Calculated properties

## 4H-SiC [P63mc], Mg on Si's site next to Si on C's site, 4H polytype, charge +3, spin 1/2, on the quasi-cubic site of C and the quasi-cubic site of Si, about Cs symmetry, nucleus: C with 4 Si at 1.83 to 1.89 Å, 1.83 Å from the atom with the most spin, mean of 2 alike
PBEsol on HSE06 geometries results
isotropic ¹³C hyperfine coupling a: 9.54 MHz
axial ¹³C hyperfine coupling b (A∥ = a + 2b): 4.61 MHz
net spin on the atom (in its Voronoi cell): 0.046 electrons

## C [Fd-3m, No. 227], substitutional nickel atom (Ni<sub>C</sub>), charge -2, spin 1, about C3v symmetry, nucleus: C with 4 C at 1.48 to 1.55 Å, 2.63 Å from the atom with the most spin, mean of 3 alike
r²SCAN on HSE06 geometries results
remark: in a test radical the isotropic part was over 25% off the all-electron value
isotropic ¹³C hyperfine coupling a: -6.46 MHz
axial ¹³C hyperfine coupling b (A∥ = a + 2b): 0.68 MHz